crystal & space group & system & lab value & functional & remark & result \\
\hline
Mg2SrWO6 & C2/m & - & - & PET-MAD-S 1.6 (machine-learned potential) & - & isotropic shear modulus μ (Hill approximation) 56.48 GPa; isotropic Young's modulus in the Voigt–Reuss–Hill (VRH) scheme 148.2 GPa; isotropic Poisson ratio (VRH) 0.312; v$_L$ (polycrystal) 6.300 km s⁻¹; isotropic aggregate V$_S$ 3.290 km s⁻¹; Debye temperature from elastic constants 463.2 K \\
tetragonal NiNb & #129 & - & NiNb (phase not stated): formation enthalpy -45.2 kJ/mol & RPA@r2SCAN & - & E$_{form}$ -0.14 eV/atom \\
hexagonal Rh$_3$Ru & #187 & - & - & DFT (PBEsol) & - & second-order elastic constant C$_{13}$ 189.7 GPa; second-order elastic constant C$_{33}$ 556.0 GPa; second-order elastic constant C$_{44}$ 89.11 GPa; isotropic Poisson ratio (VRH) 0.311; v$_L$ (polycrystal) 6.183 km s⁻¹; isotropic aggregate V$_S$ 3.239 km s⁻¹ \\
Si5GeSn4 & R3m & at 1 GPa & - & hybrid DFT (HSE06) & - & volume 25.5 A^3/atom \\
tetragonal AlIn$_2$Hf$_3$ & #123 & - & - & hybrid DFT (HSE06) & - & min. optical phonon freq. at Γ (imag. as negative) 63.75 1/cm \\
tetragonal W$_3$Ta$_3$N$_4$ & #99 & - & - & WC & - & DOS near E$_F$ (about ±0.2 eV) 0.285 states/eV per atom \\
rhombohedral Ba$_2$PI & #160 & - & - & DFT (r2SCAN) & - & volume 40.7 A^3/atom \\
monoclinic HgZnMgO$_3$ & #10 & - & - & DFT (r2SCAN) & doubtful: two programs disagree under PBEsol & min. Hg–1NN distance 1.984 Å; longest Hg–neighbour distance in the first coordination sphere 1.984 Å \\